{"formula": "Cr3Mo8N12", "sg": "P-31m", "xc": "DFT-r2SCAN", "density [g/cm³]": 8.12, "energy above competing phases [meV/atom]": 131, "cohesive energy [eV/atom]": 5.43, "states at Fermi level [per eV per atom]": 0.20}